Calculated properties

Q: What does rev-vdW-DF2 give for an ordered monolayer of the phosphonic acid C6H7O3P (R-PO(OH)2 → RPO3H* + H*, R = phenyl, H* on a surface anion) on bare RuO2(110) surface (grafting density 5.1 molecules/nm², 2 per simulation cell) (remark: not checked against measurements; r2SCAN+rVV10's magnetism here may be an artefact)?
A: The substrate workfunction (WF) before SAM deposition is 5.68 eV.

Q: What does optB88-vdW on rev-vdW-DF2 geometries give for an ordered monolayer of the thiol C11H22S (R-SH → RS* + ½ H2, R = undec-10-enyl) on pristine (111) facet of Ir (grafting density 5.24 molecules/nm², 1 per simulation cell) (remark: not checked against measurements; noisy by about 0.05 eV)?
A: The substrate workfunction (WF) before SAM deposition is 5.77 eV.

Q: What does r2SCAN+rVV10 on rev-vdW-DF2 geometries give for an ordered monolayer of the carboxylic acid C13H26O2 (R-COOH → RCOO* + ½ H2, R = dodecyl) on bare Ti(0001) (5.39 molecules per nm², 2 per cell) (remark: not checked against measurements; r2SCAN+rVV10's magnetism here may be an artefact)?
A: The substrate workfunction (WF) before SAM deposition is 4.62 eV.

Task: estimate the optB88-vdW on rev-vdW-DF2 geometries result for an ordered monolayer of the carboxylic acid C11H5F17O2 (R-COOH → RCOO* + ½ H2, R = 1H,1H,2H,2H-perfluorodecyl) on bare RuAl(110) surface (grafting density 2.66 molecules/nm², 1 per simulation cell) (remark: not checked against measurements; r2SCAN+rVV10's magnetism here may be an artefact; noisy by about 0.05 eV).
Answer: substrate workfunction (WF) before SAM deposition 4.91 eV

Q: What does optB88-vdW on rev-vdW-DF2 geometries give for an ordered monolayer of the phosphonic acid C12H27O3P (R-PO(OH)2 → RPO3H* + ½ H2, R = dodecyl) on pristine (0001) facet of Ru (grafting density 3.97 molecules/nm², 1 per simulation cell) (remark: not checked against measurements; noisy by about 0.05 eV)?
A: The substrate workfunction (WF) before SAM deposition is 5.32 eV.

Task: estimate the optB88-vdW on rev-vdW-DF2 geometries result for an ordered monolayer of the carboxylic acid C5H10O2 (R-COOH → RCOO* + ½ H2, R = butyl) on pristine (110) facet of Cu (grafting density 3.72 molecules/nm², 1 per simulation cell) (remark: not checked against measurements; noisy by about 0.05 eV).
Answer: substrate workfunction (WF) before SAM deposition 4.75 eV